beta-uranium disilicide, +3% (10-10) biaxial strain, out-of-plane dimension fixed; DFT-r2SCAN (remark: doubtful: the cell isn't fully relaxed; without LO-TO splitting); highest Γ-point phonon frequency: 458 cm^-1
Ru2RhAl (P4/mmm); DFT-PBEsol; single-crystal elastic constant C13: 209.4 GPa; single-crystal elastic constant C33: 378.3 GPa; single-crystal elastic constant C44: 143.4 GPa; Poisson's ratio (Hill): 0.344; longitudinal wave speed c_L in a polycrystal: 6.115 km s⁻¹; v_t (polycrystal): 2.983 km s⁻¹
monoclinic Mg2CdZnTe4 (Cm), uniaxial strain ε = -0.5% along [001]; TPSSh; calculated VBM–CBM gap: 2.2 eV
Cs2AgCuBr6 (I4/mmm); M11-L; calculated VBM–CBM gap: 0.2 eV
hexagonal Mn2Ge (P6_3/mmc), ferromagnetic order; DFT-PBEsol; a-axis lattice constant: 4.110 Å; lattice constant c: 4.976 Å; D_calc: 8.328 g cm⁻³; average distance from each atom to its closest neighbor: 2.411 Å
orthorhombic TiTe3Se (Ama2); SevenNet-l3i5 (machine-learned potential); bulk modulus: 18 GPa
orthorhombic Hg4SSeTe2 (Fmm2); DFT-PBEsol; volume per atom: 31 A^3/atom
PbSb2O6-type nickel(II) antimonate; DFT-PBEsol; volume per atom: 11 A^3/atom